Simulation summary

monoclinic TaVPd10 (space group C2/m) was studied in PBEsol, where its volume per atom equals 14.5 Å³/atom.
Within PBEsol, monoclinic CrPd2 (space group P21/m) (under biaxial strain of -1.2% in the (001) plane) is found to have a volume per atom of 13.9 Å³/atom.